* La2MgRh3Ga4 (P-4m2, no. 115): r2SCAN La 5d electron count per atom (filled states) 2.1, band center ε_5d − EF of occupied La states -2.45 eV, La 4f electron count per atom (filled states) 0.2, band center ε_4f − EF of occupied La states -1.65 eV, Rh 4d electron count per atom (filled states) 8.4, band center ε_4d − EF of occupied Rh states -2.37 eV
* PbP2O7 (P2_1, no. 4): r2SCAN O 2p electron count per atom (filled states) 5.0, DOS-weighted average of E − E_VBM over occupied O 2p states -2.49 eV
* La2Al2GeS8 (Cmc2_1, no. 36): r2SCAN La 5d electron count per atom (filled states) 1.6, La 4f electron count per atom (filled states) 0.2, DOS-weighted average of E − E_VBM over occupied La 4f states -1.47 eV, Al 3p electron count per atom (filled states) 1.6, Ge 4s electron count per atom (filled states) 1.2, DOS-weighted average of E − E_VBM over occupied Ge 4s states -9.85 eV
* Sc3AgS (Pnma): r2SCAN Sc 3d electron count per atom (filled states) 1.9, band center ε_3d − EF of occupied Sc states -1.81 eV, Ag 4d electron count per atom (filled states) 9.7, band center ε_4d − EF of occupied Ag states -5.31 eV, S 3p electron count per atom (filled states) 4.7, band center ε_3p − EF of occupied S states -5.41 eV